First-principles data

| compound | symmetry | system | functional | binding energy of a single interstitial B atom [eV] | change in cell volume induced by one extra boron atom [Å^3] | change in total magnetic moment of the cell on adding one B atom [μ_B] |
|---|---|---|---|---|---|---|
| Ca2Pd9As3 | C2/c | B_i defect | r2SCAN | -0.63 | 12.8 | 0.00 |